Calculated properties

Calculations on Y4Ag3Cd (P4/mmm) with PET-MAD-S 1.6 (machine-learned potential) yield a heat of formation of -0.35 eV atom⁻¹.
With r2SCAN+SOC, we obtain for Na<sub>2</sub>ThP<sub>2</sub> (P-3m1, no. 164) a heat of formation of -1.05 eV atom⁻¹.
Calculations on Ti5Fe4Au (P4/mmm) with MACE-MPA-0 (machine-learned potential) yield a heat of formation of -0.39 eV atom⁻¹.
Calculations on catangasite (Ca<sub>3</sub>Ga<sub>3</sub>Si<sub>2</sub>TaO<sub>14</sub>) with DFT-PBEsol yield a heat of formation of -2.75 eV atom⁻¹.